Calculated properties

Calculations on L12 Pt3Ti (under uniaxial strain of -2% in the [110] direction) with PBEsol+D3(BJ) yield an energy relative to the unstrained cell of 7.533 meV/atom and a uniaxial stress, positive in tension of -8.747 GPa. With PET-OMAD-S (machine-learned potential), we obtain for rhombohedral LiN3 in R-3m (+1.12% shear deformation between [0001] and [1-100]) an energy relative to the unstrained cell of -0.021 meV/atom and a shear stress of -0.177 GPa. With MS-B86bl, we obtain for tetragonal Sn3SeTe2 in I4/mmm (under uniaxial strain of +0.5% in the [001] direction) an energy relative to the unstrained cell of 0.284 meV/atom and a uniaxial stress, positive in tension of 0.596 GPa. Calculations on orthorhombic Pb4CaBa in Pnma (+4.5% biaxial strain parallel to (010), zero out-of-plane strain) with PET-OMat-S (machine-learned potential) yield an energy relative to the unstrained cell of 25.96 meV/atom and a mean in-plane stress, positive in tension of 2.302 GPa. With DFT-HSE06, we obtain for orthorhombic CuCaO2 in Cmmm (+1.5% (010) biaxial strain) an energy relative to the unstrained cell of 4.612 meV/atom and a mean in-plane stress, positive in tension of 4.125 GPa. With PET-MAD-S 1.6+D3(BJ) (machine-learned potential), we obtain for rhombohedral Zr2HfS3Se3 in R3 (under uniaxial strain of -0.5% in the [11-20] direction) an energy relative to the unstrained cell of 0.173 meV/atom and a uniaxial stress, positive in tension of -0.605 GPa. Calculations on orthorhombic CdRb2CsF5 in Immm (-0.75% (100) biaxial strain) with PET-OMat-S+D3(BJ) (machine-learned potential) yield an energy relative to the unstrained cell of 0.524 meV/atom and a mean in-plane stress, positive in tension of -0.533 GPa. Calculations on InGa7Te3Se5 in P3m1 (+3% biaxial strain in the (0001) plane) with r2SCAN+D3(BJ) yield an energy relative to the unstrained cell of 14.29 meV/atom and a mean in-plane stress, positive in tension of 2.760 GPa. Calculations on α-PbO2 in Pbcn (+1.6% uniaxial strain along [001]) with optPBE-vdW yield an energy relative to the unstrained cell of 1.021 meV/atom and a uniaxial stress, positive in tension of 1.653 GPa. Calculations on orthorhombic Al2In2NAs3 in Pmm2 (under uniaxial strain of -2% in the [001] direction) with MACE-MPA-0 (machine-learned potential) yield an energy relative to the unstrained cell of 1.170 meV/atom and a uniaxial stress, positive in tension of -0.815 GPa. With DFT-PBEsol, we obtain for monoclinic In2Sc2P3F3 in C2 (under uniaxial strain of -3% in the [010] direction) an energy relative to the unstrained cell of 1.847 meV/atom, a uniaxial stress, positive in tension of -0.891 GPa and a hole mass (harmonic mean over directions) of 1.452 m_e. With DFT-PBEsol, we obtain for n = 3 Ruddlesden–Popper Ti3Sr4O10 (+4.5% shear deformation between [110] and [001]) an energy relative to the unstrained cell of 6.834 meV/atom and a shear stress of 3.895 GPa. Calculations on RuAl2 in I4/mmm (+1.5% biaxial strain in the (100) plane) with PET-OMat-S (machine-learned potential) yield an energy relative to the unstrained cell of 5.431 meV/atom and a mean in-plane stress, positive in tension of 4.059 GPa. Calculations on K2Sn4SeS7 in P1 (+2% biaxial strain in the (010) plane) with DFT-PBEsol yield an energy relative to the unstrained cell of 2.580 meV/atom and a mean in-plane stress, positive in tension of 0.826 GPa. With CHGNet 0.3.0 (machine-learned potential), we obtain for tetragonal Rh2NpGe2 in I4/mmm (+0.5% (110) biaxial strain) an energy relative to the unstrained cell of 0.393 meV/atom and a mean in-plane stress, positive in tension of 0.685 GPa. Calculations on orthorhombic C8O4Te2 in Pnnm (+1% (001) biaxial strain) with r2SCAN+D3(BJ) yield an energy relative to the unstrained cell of 0.254 meV/atom and a mean in-plane stress, positive in tension of 0.239 GPa. Calculations on chlorothiazide form I (C7H6ClN3O4S2) (+1.5% (001) biaxial strain) with r2SCAN+D3(BJ)-ATM yield an energy relative to the unstrained cell of 0.376 meV/atom and a mean in-plane stress, positive in tension of 0.346 GPa. With PET-OMat-S (machine-learned potential), we obtain for tetragonal Rh4Cr3 in I4/mmm (+3% biaxial strain parallel to (001), zero out-of-plane strain) an energy relative to the unstrained cell of 31.19 meV/atom and a mean in-plane stress, positive in tension of 10.54 GPa. Calculations on tetragonal Zr4Mg5 in I4/mmm (+2% (110) biaxial strain) with MACE-MPA-0 (machine-learned potential) yield an energy relative to the unstrained cell of 3.895 meV/atom and a mean in-plane stress, positive in tension of 1.303 GPa. With PET-OMAD-S (machine-learned potential), we obtain for tetragonal Rh2V5Ta in P-4m2 (+2% (001) biaxial strain) an energy relative to the unstrained cell of 13.85 meV/atom and a mean in-plane stress, positive in tension of 7.795 GPa. With MACE-MPA-0 (machine-learned potential), we obtain for orthorhombic Mo5NbTi in Fmm2 (under uniaxial strain of -0.5% in the [010] direction) an energy relative to the unstrained cell of 0.266 meV/atom and a uniaxial stress, positive in tension of -1.052 GPa. Calculations on a two-dimensional (2D) nanosheet of Ge2S3Te (biaxial in-plane strain ε = -0.8%) with DFT-PBEsol (remark: doubtful) yield an energy relative to the unstrained cell of 1.765 meV/atom. With rigid-ion Morse (force field), we obtain for Zr3GeO8 in I-42m (+1.6% uniaxial strain along [001]) an energy relative to the unstrained cell of 3.466 meV/atom and a uniaxial stress, positive in tension of 6.117 GPa. With DFT-r2SCAN, we obtain for orthorhombic KFr3Br4 in Cmmm (under uniaxial strain of -3% in the [010] direction) an energy relative to the unstrained cell of 4.842 meV/atom and a uniaxial stress, positive in tension of -1.093 GPa.